[r2SCAN+rVV10] ThGeSe (I4/mmm): ΔHf = -1.5 eV per atom
[r²SCAN] intermetallic LaRh2Ga2 (P4/nmm): ΔHf = -0.9 eV per atom
[r²SCAN] lithium telluride LiTe3 (R-3m), ISPIN = 1: ΔHf = -0.2 eV per atom
[r²SCAN] cesium cadmium tungsten oxide Cs2Cd2W3O12 (R3): ΔHf = -2.1 eV per atom
[r²SCAN] strontium rhodium arsenide SrRhAs (P2_13): ΔHf = -1.0 eV per atom
[r²SCAN] lanthanum nickel tin hydride LaNiSnH2 (P6_3/mmc): ΔHf = -0.6 eV per atom
[r²SCAN] Ca(SCN)2 (Pnnm): ΔHf = -0.5 eV per atom
[r²SCAN] CuSi4P3 (R3m): ΔHf = -0.1 eV per atom
[r2SCAN+rVV10] zinc niobium sulfide ZnNb2S4 (Pmc2_1): ΔHf = -1.1 eV per atom
[GGA-PBEsol] strontium palladium phosphide SrPdP (P-6m2): ΔHf = -1.0 eV per atom
[GGA-PBE] intermetallic ThTc2Al3 (P6/mmm): ΔHf = -0.4 eV per atom
[GGA-PBEsol] SmBiV2O8 (I-4m2): ΔHf = -2.5 eV per atom